First-principles data

- GeHfTi (P31m), Mo-for-Hf substitution, 1 in 9: r2SCAN electronic DOS in a window of about ±0.4 eV centered on the Fermi energy 0.478 states/eV per atom
- ordered Hf0.5Zr0.5NbN2 (C2/m), F-for-N substitution (next to 2 Hf, 3 Nb and 1 Zr), 6.25% F: r2SCAN electronic DOS in a window of about ±0.4 eV centered on the Fermi energy 0.267 states/eV per atom
- Ti3Nb2Al2C3 (R3m), neutral C vacancy (site 1 of 3), 40-atom cell: mTASK electronic DOS in a window of about ±0.4 eV centered on the Fermi energy 0.344 states/eV per atom
- A15 IrNb3, Lu-for-Nb substitution, 1 in 24: r2SCAN electronic DOS in a window of about ±0.4 eV centered on the Fermi energy 0.646 states/eV per atom
- C4HfSiTi6 (P-6m2), neutral C vacancy (site 2 of 2), 48-atom cell: SG4 electronic DOS in a window of about ±0.4 eV centered on the Fermi energy 0.509 states/eV per atom
- CaPt4Au8 (C2/m), Ag substituting for Au (next to 6 Au and 4 Pt), 1 in 16: vdW-DF-cx electronic DOS in a window of about ±0.4 eV centered on the Fermi energy 0.474 states/eV per atom
- ordered Ba0.5Ca0.5Au5 (Pmmm), neutral Au vacancy (site 2 of 5), 24-atom cell: WC electronic DOS in a window of about ±0.4 eV centered on the Fermi energy 0.344 states/eV per atom
- ordered In0.25Ga0.75As0.5Sb0.5 (Pmm2): r2SCAN electronic DOS in a window of about ±0.4 eV centered on the Fermi energy 0.031 states/eV per atom
- Ag2LaY3 (P4/mmm): PBEsol electronic DOS in a window of about ±0.4 eV centered on the Fermi energy 1.096 states/eV per atom
- C8MoSi7 (P3m1), Ge-for-Si substitution (site 3 of 7), 14.3% Ge: PBEsol electronic DOS in a window of about ±0.4 eV centered on the Fermi energy 0.121 states/eV per atom
- Cl2F2Tc (Cmmm), neutral Tc-on-Cl antisite, 30-atom cell: r²SCAN+rVV10 electronic DOS in a window of about ±0.4 eV centered on the Fermi energy 0.681 states/eV per atom
- In2NiY6 (P-62m), Zr-for-Y substitution (14-fold site), 1 in 18: HSE06 electronic DOS in a window of about ±0.4 eV centered on the Fermi energy 0.927 states/eV per atom
- Pt4Si4Ti3 (Immm): PBEsol electronic DOS in a window of about ±0.4 eV centered on the Fermi energy 0.551 states/eV per atom, G_H 82.39 GPa, isotropic Young's modulus in the Voigt–Reuss–Hill (VRH) scheme 217.7 GPa, maximum zone-centre vibrational frequency of the computational cell 504.3 cm^-1, Poisson's ratio ν_H in the Hill approximation 0.321, polycrystalline P-wave velocity 5.466 km/s
- CuTi2W (P4/mmm), neutral W-on-Ti antisite, 32-atom cell: PBEsol electronic DOS in a window of about ±0.4 eV centered on the Fermi energy 0.966 states/eV per atom
- N5Zr4 (C2/m): r²SCAN+SOC electronic DOS in a window of about ±0.4 eV centered on the Fermi energy 0.202 states/eV per atom
- ZrV2 (P63/mmc), Mo substituting for V (site 2 of 2), 1 in 24: r2SCAN electronic DOS in a window of about ±0.4 eV centered on the Fermi energy 1.567 states/eV per atom
- Ir2Si2TaZr (P2_1/m), Mo-for-Ta substitution, 1 in 4: r²SCAN+SOC electronic DOS in a window of about ±0.4 eV centered on the Fermi energy 0.444 states/eV per atom
- Li2PdSb (F-43m), neutral Li vacancy (next to 4 Li and 4 Sb), 32-atom cell: HSE06 electronic DOS in a window of about ±0.4 eV centered on the Fermi energy 0.285 states/eV per atom
- InPtSr (P31m), Cd-for-In substitution, 1 in 9: HSE12 electronic DOS in a window of about ±0.4 eV centered on the Fermi energy 0.387 states/eV per atom
- Al3Y4Zn (P4/mmm): SG4 electronic DOS in a window of about ±0.4 eV centered on the Fermi energy 0.508 states/eV per atom, G_H 35.70 GPa, isotropic Young's modulus in the Voigt–Reuss–Hill (VRH) scheme 91.14 GPa, elastic stiffness c11 92.48 GPa, elastic stiffness c12 49.79 GPa, elastic stiffness c13 61.98 GPa
- NTi2Zn (P6_3/mmc), W-for-Ti substitution, 1 in 16: PBEsol electronic DOS in a window of about ±0.4 eV centered on the Fermi energy 0.531 states/eV per atom
- ordered Sn0.6Ge0.4 (Cm), In-for-Ge substitution (next to 3 Ge and 1 Sn), 1 in 12: HSE06 electronic DOS in a window of about ±0.4 eV centered on the Fermi energy 0.135 states/eV per atom
- SrZn3Ga2 (P6/mmm): HISS electronic DOS in a window of about ±0.4 eV centered on the Fermi energy 0.262 states/eV per atom
- Si3Y4Zr (P-31m), Hf-for-Zr substitution, 1 in 4: optPBE-vdW electronic DOS in a window of about ±0.4 eV centered on the Fermi energy 0.762 states/eV per atom
- Ca2InNi4Sb3 (P-4m2), neutral Ni vacancy (site 1 of 3), 30-atom cell: LDA electronic DOS in a window of about ±0.4 eV centered on the Fermi energy 0.577 states/eV per atom
- CuNi3Y2 (P6_3/mmc), neutral Ni vacancy, 36-atom cell: r²SCAN+rVV10 electronic DOS in a window of about ±0.4 eV centered on the Fermi energy 0.600 states/eV per atom
- Cu6InSi (Pmm2), neutral Cu vacancy (site 3 of 4), 32-atom cell: GAM electronic DOS in a window of about ±0.4 eV centered on the Fermi energy 0.300 states/eV per atom
- C7Hf4Nb2Ti (Imm2): MS-PBEl electronic DOS in a window of about ±0.4 eV centered on the Fermi energy 0.238 states/eV per atom
- dicalcium nitride (Ca2N) (R-3m), neutral O in an interstitial position, 36-atom cell: r2SCAN electronic DOS in a window of about ±0.4 eV centered on the Fermi energy 0.250 states/eV per atom
- CdZr (P4/nmm): r²SCAN+rVV10 electronic DOS in a window of about ±0.4 eV centered on the Fermi energy 0.669 states/eV per atom
- Al4IrNi2Pt (Cm): LDA electronic DOS in a window of about ±0.4 eV centered on the Fermi energy 0.432 states/eV per atom
- Ba4FN2 (R-3m): vdW-DF3-opt2 electronic DOS in a window of about ±0.4 eV centered on the Fermi energy 0.291 states/eV per atom